Within r2SCAN, S replacing O (site 1 of 4) in Zn2Si3O8 in No. 12 (1 in every 24 substituted) is found to have a substitution energy of 3.30 eV.